Calculated properties

crystal	symmetry	system	functional	remark	result	experimental value
Nb$_4$TaGe$_3$	I4/mcm, #140	-	r2SCAN+D3(BJ)	-	density of electronic states g(E) within roughly 0.4 eV on either side of the Fermi level 0.494 states/eV per atom	-
strontium dialuminate	C2/c, #15	Ag$_{Sr}$, sublattice concentration 1/4	PBEsol	-	calculated widest gap in the density of states around E$_F$ 3.248 eV; calculated electronic gap between occupied and empty levels 0.327 eV	SrAl4O7 (C2/c): optical gap = 5.11 eV (powder, doped with 15% Dy3+, combustion synthesis, UV absorption)
FeCo2Ni2	R-3m	-	MEAM (force field)	without LO-TO splitting	highest Γ-point phonon frequency 288 cm^-1	-
ordered Sn$_{0.8}$Ge$_{0.2}$SSe	-	two-dimensional structure	N12	-	calculated widest gap in the density of states around E$_F$ 0.767 eV; calculated electronic gap between occupied and empty levels 0.767 eV	-
VZr$_2$C (11-20) surface	P6$_3$/mmc, #194	thickness t = 6.4 Å	r2SCAN+D3(BJ)-ATM	doubtful	work function 3.16 eV	-
Ag5Cu3	I4mm	(100) surface, 5.9 Å film	HSE06	-	calculated band gap 0.00 eV	-
MgYPd2	P4/mmm	-	PET-OMat-S (machine-learned potential)	-	Hill-averaged shear modulus G$_H$ 28.63 GPa; Hill Young's modulus E$_H$ 77.18 GPa; elastic modulus C$_{11}$ 107.0 GPa; elastic modulus C$_{12}$ 71.11 GPa; elastic modulus C$_{13}$ 71.84 GPa; elastic modulus C$_{33}$ 119.7 GPa	-
GaFeZr$_4$ (110) surface	P4/mcc, #124	thickness t = 13.7 Å	N12	-	calculated band gap 0.00 eV	-